{"formula": "palladium bromide", "sg": "C2/c", "case": "+2.4% [001]/[010] shear strain", "xc": "GLLB-SC", "effective mass of electrons [m₀]": 0.60}